DFT-PBEsol gives Y9Cu2Pd22Au3 in P1 (middle pair) an electronic density of states near the Fermi level (within about 0.4 eV) of 0.456 states/eV per atom.
DFT-r2SCAN gives a neutral Sn vacancy (4-fold site) in Ag6Sn5 in C2/m (33-atom cell) an average outward breathing displacement of the defect's nearest neighbours of 0.062 Å and a greatest distance moved by any host atom of 0.385 Å.
DFT-r2SCAN predicts that Bi substituting for Ge in ZnGeO3 in Pnma (1 in 8) has a largest local magnetic moment (spin contribution) of 0.146 μB.
DFT-r2SCAN predicts that a Zr dopant on a La site (Zr_La) in LaPd in Pnma (6.25% Zr-doped) has an electronic density of states near the Fermi level (within about 0.4 eV) of 0.719 states/eV per atom.
DFT-r2SCAN gives a neutral Al vacancy in MgInAl in I4mm (27-atom cell) an average outward breathing displacement of the defect's nearest neighbours of -0.015 Å and a greatest distance moved by any host atom of 0.306 Å.
DFT-r2SCAN predicts that the (010) MnFe2Co3 surface in Cmmm (4.0 Å thick) has an electronic density of states near the Fermi level (within about 0.2 eV) of 0.625 states/eV per atom, a degree of spin polarisation around EF of -50.58 % and a largest local magnetic moment (spin contribution) of 3.588 μB.
PBEsol+DMFT gives a neutral Ne interstitial defect (Ne_i) in BaCrSeO6 in C2 (27 atoms per supercell) a largest lasting magnetic moment of any d shell in the paramagnetic regime of 1.994 μB and a highest instantaneous on-site magnetic moment of the d electrons of 2.349 μB.
DFT-PBEsol gives a neutral O interstitial in Pb2SnS2Se in Pm (24-atom cell, from the pure elements) a ΔEf of -0.5 eV.
DFT (LDA) predicts that PtPdSi2 in Pmc21 has a theoretical band gap of 0.0 eV.
PBEsol+DMFT gives a Sb dopant on a Nb site (Sb_Nb) in WC-type niobium mononitride (1 out of 18) a largest lasting magnetic moment of any d shell in the paramagnetic regime of 0.063 μB and a highest instantaneous on-site magnetic moment of the d electrons of 1.574 μB.
DFT-HSE06 gives the (010) Au4CuGa surface in Cmmm (5.4 Å thick) a theoretical band gap of 0.0 eV.
DFT-PBEsol predicts that the (110) surface of MgRhSb in F-43m (6.6 Å film) has a work function of 4.3 eV.